DFT results

Q: What does GGA-PBEsol give for ordered NiGe0.5Si0.5 (P21/m, monoclinic) (under biaxial strain of -1.6% in the (100) plane)?
A: The DOS within ~0.2 eV of E_F is 0.281 states/eV per atom and the average in-plane stress (σ_xx + σ_yy)/2 (tensile > 0) is -2.827 GPa.

Q: What does GGA-PBE give for AlB3P4 (P-43m) (+1% uniaxial strain along [111])?
A: The strain energy per atom is 1.177 meV atom⁻¹ and the axial stress under uniaxial loading (tensile positive) is 2.687 GPa.

Q: What does r2SCAN+rVV10 give for HgSiNAs (P3m1, trigonal)?
A: The mean atomic volume is 18.5 A^3/atom.

Task: estimate the GGA-PBE result for GaYN2 (Pmc21, orthorhombic).
Answer: harmonic average of the effective mass of holes over crystal directions 1.215 m0